Simulation summary

crystal	space group	case	method	remark	substitutional energy [eV]
Ba5La3S8	R-3m	Sr substitutional on Ba (site 2 of 3), 1-in-10 replacement	WC	doubtful: it includes the strain energy of another functional's geometry	-0.22
InAlP2	Pm	Pb substitutional on In (site 3 of 3), 1-in-6 replacement	r2SCAN+rVV10	-	1.74
PtCu3Al3	R3m	Zn substitutional on Al (next to 9 Al and 3 Pt), 1-in-12 replacement	PET-MAD-S 1.6 (machine-learned potential)	-	0.43
A15 Ti3Ir	-	Sb substitutional on Ti, 1-in-24 replacement	r2SCAN+SOC	-	-0.10
Ca6Mg5Al	C2/m	Zn substitutional on Mg (site 1 of 3), 1-in-10 replacement	DFT-r2SCAN	doubtful: it includes the strain energy of another functional's geometry	-0.20
MgCo2Sn	P4/mmm	Ga substitutional on Sn, 1-in-8 replacement	DFT-r2SCAN	doubtful	-0.87
WTi2SiC4	Pm	P substitutional on C (next to 1 Si, 2 Ti and 1 W), 1-in-16 replacement	DFT-r2SCAN	-	0.16
YCoF5	C2/c	O substitutional on F (2-fold site), 1-in-20 replacement	r2SCAN+rVV10	doubtful: it includes the strain energy of another functional's geometry	2.36